Computed values

## Ta11Nb5 (Pm)
r²SCAN results
mean atomic volume: 18.0 Å3/atom